SiO2 in No. 82, (110) surface plane, 6.3-Å-thick slab by AM05 => conduction band minimum below the vacuum level 4.62 eV [experimental value: SiO2 (phase not stated): electron affinity 0.9 eV]
AlAs, (110) slab, approximately 8 Å thick, with P on the outermost As sites by GGA-PBEsol => average distance from each atom to its closest neighbor 2.372 Å, vertical distance between the top and bottom atoms 6.211 Å, substituent–host nearest-neighbor distance in the film 2.352 Å
SiGe7 in No. 35, neutral silicon on the germanium site (Si_Ge) (site 2 of 4), (110) biaxial strain ε = -1%, 32-atom cell, Si-rich limit by DFT-LDA (remark: doubtful: it includes the strain energy of another functional's geometry) => formation enthalpy 0.06 eV
Sb2S3 in No. 62, 2D sheet, 1-layer slab by GGA-PBE => ionisation energy 5.56 eV
Ta2Nb2CN3 in P3m1, neutral N-on-C antisite, 32-atom cell, from the pure elements by PET-OMAD-S (machine-learned potential) => formation enthalpy -1.34 eV
MgTiO3, nitrogen incorporated on the oxygen sublattice (N_O) in a sheet, 1/18 substitution by WC (remark: doubtful) => conduction band minimum below the vacuum level 3.79 eV
InAs by PBE+D4 => calculated band gap 0.00 eV [experimental value: band gap 0.36 eV (sphalerite, at Γ)]
InGaAs2 in No. 156, germanium incorporated on the arsenic sublattice (Ge_As) (next to 1 Ga and 3 In), 1/18 substitution by WC (remark: doubtful: it includes the strain energy of another functional's geometry) => substitution energy E_sub 1.10 eV
FeCr2O4 in Fd-3m by HSE03 => highest spin moment of any atom 3.254 μ_B
BiSb3Se3Te3 in No. 8, neutral selenium vacancy (V_Se) (next to 3 Sb), 30-site supercell by rev-vdW-DF2 => avg. 1NN radial relaxation around the defect (+ outward, − inward) -0.086 Å, maximum host-atom displacement 0.111 Å
InCu3O2 in No. 166 by MACE-MPA-0 (machine-learned potential) => elastic stiffness c11 59.65 GPa, elastic stiffness c12 50.32 GPa, elastic stiffness c13 29.90 GPa, elastic stiffness c33 43.54 GPa, elastic stiffness c44 -4.93 GPa
Zn2HfGeO6 in No. 146 by GGA-PBEsol => ε_∞ (isotropic average) 4.681, mean long-wavelength refractive index 2.164, refractive index difference n_e − n_o -0.031
RbAlO2 in Pna21 by r²SCAN => calculated lowest direct bandgap 4.442 eV
Ru2Ir in C2/m, (001) surface, 12.5 Å film by GGA-PBE => average distance from each atom to its closest neighbor 2.620 Å, geometric slab thickness excluding atomic radii 10.57 Å, smallest interatomic separation 2.595 Å
BaPbSn2O6 in No. 121 by GGA-PBE => mean atomic volume 14.2 Å³/atom
Ba2SrPbF4Cl2I2 in Pm by SevenNet-l3i5+D3(BJ) (machine-learned potential) => bulk modulus K 34 GPa